Formula; Space group; System; Method; Result
SnRh2; Pnma; element: Sn; a learned potential, harmonic, on a structure that the potential relaxed and DFT didn't; "lowest optical phonon at Γ (negative if imaginary) by a learned potential 67 cm⁻¹; highest phonon at Γ without the LO shift by a learned potential 241 cm⁻¹; lowest phonon among the waves that double the cell (negative if imaginary) by a learned potential 40 cm⁻¹; most imaginary phonon (negative, or 0 if there is none) by a learned potential 0 cm⁻¹; top of the phonon spectrum by a learned potential 245 cm⁻¹; mean phonon frequency by a learned potential 152 cm⁻¹"
La6B2N7; C2/m; -; a learned potential, harmonic, on a structure that the potential relaxed and DFT didn't; "lowest optical phonon at Γ (negative if imaginary) by a learned potential 84 cm⁻¹; highest phonon at Γ without the LO shift by a learned potential 1068 cm⁻¹; lowest phonon among the waves that double the cell (negative if imaginary) by a learned potential 50 cm⁻¹; most imaginary phonon (negative, or 0 if there is none) by a learned potential 0 cm⁻¹; top of the phonon spectrum by a learned potential 1068 cm⁻¹; mean phonon frequency by a learned potential 340 cm⁻¹"
AlZnSc; Imma; -; PET-MAD, harmonic, on a structure that the potential relaxed and DFT didn't; "lowest optical phonon at Γ (negative if imaginary) by a learned potential 125 cm⁻¹; highest phonon at Γ without the LO shift by a learned potential 409 cm⁻¹; lowest phonon among the waves that double the cell (negative if imaginary) by a learned potential 100 cm⁻¹; most imaginary phonon (negative, or 0 if there is none) by a learned potential 0 cm⁻¹; top of the phonon spectrum by a learned potential 409 cm⁻¹; mean phonon frequency by a learned potential 198 cm⁻¹"
LaIrH3; Cmcm; element: H; PET-MAD, harmonic (on a structure that the potential relaxed and DFT didn't); "lowest optical phonon at Γ (negative if imaginary) by a learned potential 87 cm⁻¹; highest phonon at Γ without the LO shift by a learned potential 1797 cm⁻¹; lowest phonon among the waves that double the cell (negative if imaginary) by a learned potential -774 cm⁻¹; most imaginary phonon (negative, or 0 if there is none) by a learned potential -774 cm⁻¹; top of the phonon spectrum by a learned potential 1802 cm⁻¹"
CuTe2; Pnnm; -; a learned potential, harmonic, on a structure that the potential relaxed and DFT didn't; "lowest optical phonon at Γ (negative if imaginary) by a learned potential 43 cm⁻¹; highest phonon at Γ without the LO shift by a learned potential 182 cm⁻¹; lowest phonon among the waves that double the cell (negative if imaginary) by a learned potential 27 cm⁻¹; most imaginary phonon (negative, or 0 if there is none) by a learned potential 0 cm⁻¹; top of the phonon spectrum by a learned potential 182 cm⁻¹; mean phonon frequency by a learned potential 101 cm⁻¹"